Computed values

Calculations on anatase TiO2 with 2 La for Ti and 2 interstitial Li in 8 formula units (lowest arrangement found, stress-free) with HSE06 on r²SCAN+rVV10 geometries (remark: the same calculation in r2SCAN+rVV10 missed its lab check; the rutile cell is partly reconstructed; the anatase cell is partly reconstructed; these methods wrongly put other TiO2 phases below rutile) yield an energy with the rutile phase taken as zero of -169.7 meV per formula unit.
Calculations on anatase TiO2 with 1 Zn for Ti and 2 Ta for Ti in 16 formula units (lowest arrangement found, stress-free) with DFT (LDA) (remark: the same calculation in r2SCAN+rVV10 missed its lab check; the rutile cell can't hold a distortion that may lower it; these methods wrongly put other TiO2 phases below rutile) yield an energy with the rutile phase taken as zero of -14.0 meV per formula unit.
With DFT (LDA), we obtain for α-PbO2-type TiO2 with 1 Be for Ti and 2 Sb for Ti in 16 formula units (lowest arrangement found, stress-free) (remark: the same calculation in r2SCAN+rVV10 missed its lab check; the rutile cell is partly reconstructed; the rutile cell can't hold a distortion that may lower it; the α-PbO2-type cell is partly reconstructed; these methods wrongly put other TiO2 phases below rutile; the α-PbO2-type cell's phonons weren't tested) an energy with the rutile phase taken as zero of -8.2 meV per formula unit.
Calculations on anatase TiO2 with 2 Ga for Ti and 1 W for Ti in 16 formula units (lowest arrangement found, stress-free) with HSE06 on r²SCAN+rVV10 geometries (remark: the same calculation in r2SCAN+rVV10 missed its lab check; these methods wrongly put other TiO2 phases below rutile) yield an energy with the rutile phase taken as zero of -52.8 meV per formula unit.
With HSE06 on r²SCAN+rVV10 geometries, we obtain for an α-PbO2-type TiO2 supercell of 16 formula units with 1 Ti replaced by Dy and another 1 by Ta (lowest arrangement found, stress-free) (remark: the same calculation in r2SCAN+rVV10 missed its lab check; the rutile cell can't hold a distortion that may lower it; the frozen 4f shell biases this method; these methods wrongly put other TiO2 phases below rutile; the α-PbO2-type cell's phonons weren't tested) an energy with the rutile phase taken as zero of -35.0 meV per formula unit.
Calculations on Zn-doped anatase TiO2 with 1 Zn on the Ti sublattice and 2 H at interstitial sites per 16 f.u. (lowest arrangement found, stress-free) with DFT-PBEsol (remark: the same calculation in r2SCAN+rVV10 missed its lab check; the rutile cell can't hold a distortion that may lower it; these methods wrongly put other TiO2 phases below rutile) yield an energy with the rutile phase taken as zero of -29.5 meV per formula unit.